Computed values

AlH(Me-amd) on Cu(111) (Me-amd: N,N'-dimethylacetamidinate) was studied in rev-vdW-DF2, where its nearest surface Cu distance from adsorbate Al equals 2.44 Å, its nearest surface Cu distance from adsorbate H equals 1.66 Å, its r(Al–N) within the adsorbate equals 1.92 Å, its longest intra-adsorbate C-N bond length equals 1.45 Å, its r(Al–C) within the adsorbate equals 2.33 Å and its d(C–C) in the adsorbate equals 1.49 Å.